First-principles data

Crystal, Symmetry, Case, Method, Result
Ni₃AlZn₂Ga, "C2/m, #12", -0.8% equibiaxial strain in (010), r2SCAN, maximum distance from Zn to its first-shell neighbors 2.450 Å; relative change in the (010) interplanar spacing 0.574 %
MgZn4Se4Te, Imm2, -3.6% biaxial strain in the (001) plane, r2SCAN, maximum distance from Zn to its first-shell neighbors 2.585 Å; relative change in the (001) interplanar spacing 4.121 %
LaYAg₃Zn, "Cm, #8", -2% equibiaxial strain in (100), r2SCAN, maximum distance from Zn to its first-shell neighbors 2.792 Å; relative change in the (100) interplanar spacing 2.398 %
Ag₂Zn₅Al, "Pbam, #55", +3% equibiaxial strain in (010), r2SCAN, maximum distance from Zn to its first-shell neighbors 2.926 Å; relative change in the (010) interplanar spacing -2.256 %
LaZn₂, "Imma, #74", -0.75% equibiaxial strain in (010), PBEsol, maximum distance from Zn to its first-shell neighbors 2.753 Å; relative change in the (010) interplanar spacing 0.670 %
HgZn₄S₃Se₂, "Imm2, #44", +2.4% equibiaxial strain in (100), HSE06, maximum distance from Zn to its first-shell neighbors 2.494 Å; relative change in the (100) interplanar spacing -1.735 %
Cs₂ZnCl₃F₂, "Amm2, #38", under uniaxial strain of +1% in the [010] direction, r2SCAN, maximum distance from Zn to its first-shell neighbors 2.393 Å
Mn₃Zn₁₁, "Immm, #71", -2% equibiaxial strain in (001), PBEsol, maximum distance from Zn to its first-shell neighbors 2.813 Å; relative change in the (001) interplanar spacing 1.192 %
Rb3KZn2Pb2, Pm, -1.5% biaxial strain in the (001) plane, r2SCAN, maximum distance from Zn to its first-shell neighbors 2.658 Å; relative change in the (001) interplanar spacing 2.064 %
Cu4Zn3, Immm, at 2.5 GPa, r2SCAN, maximum distance from Zn to its first-shell neighbors 2.671 Å; volumetric change -1.735 %
Cd₃Zn₂Te₄Se, "Cm, #8", under 1.5 GPa, HSE06, maximum distance from Zn to its first-shell neighbors 2.661 Å; volumetric change -3.123 %
Ca₂ZnSb₂, "C2/m, #12", +2% equibiaxial strain in (010), r2SCAN, maximum distance from Zn to its first-shell neighbors 3.140 Å; relative change in the (010) interplanar spacing -1.001 %
Au₆ZnGa, "Cmmm, #65", -, r2SCAN, maximum distance from Zn to its first-shell neighbors 3.074 Å
Zn₄SeTe₂S, "Cm, #8", under uniaxial strain of -0.8% in the [001] direction, HSE06, maximum distance from Zn to its first-shell neighbors 2.651 Å; ⟨ε_⊥⟩ 0.228 %